DFT results

Calculations on GaZn₃NaS₅ (P2₁3, No. 198) with HSE yield a computed band-gap energy of 3.33 eV.
Calculations on Cs4TaAsS3 (P21) with HSE06+D3 yield a computed band-gap energy of 2.81 eV.
With r²SCAN, we obtain for the (10-11) surface of CdGeO3 ilmenite (R-3) a surface formation energy of 0.97 J/m².
Calculations on Ag₄La₃Li₄As₆ (Cm, No. 8) with r²SCAN yield a cell volume per atom of 20.9 A^3/atom.
Calculations on CdS (P6₃/mmc, No. 194) with r²SCAN+rVV10 yield a calculated density of 5.96 g/cc and a cohesive energy E_c of 2.93 eV per atom. Experimentally, CdS (P63mc) has a cohesive energy of 538 kJ/mol, or 2.79 eV per atom (heats of formation). Experimentally, CdS (hexagonal (6mm), P63mc) has a density of 4.825 g/cm³ (single crystal).
With HSEsol, we obtain for Be₃Hg₁₆GdPSe₁₉ (P1, No. 1) a maximum local magnetic moment of 7.00 μ_B and a J_s of 0.08 T.
With HSE, we obtain for Y2O2Se (I4/mmm) a computed band-gap energy of 3.00 eV.
Calculations on RbSbTeSe (R3m, No. 160) with r²SCAN+rVV10 yield a bulk modulus K of 34 GPa.